| formula | theory | remark | thermochemical threshold at 0 K [eV] |
|---|---|---|---|
| the gas-phase dissociative electron attachment e⁻ + ZnCl2(NHMe2) → ZnCl2⁻ + HNMe2 | PBE0-D3(BJ)//ωB97X-D3(BJ) | not checked against measurements | -0.08 |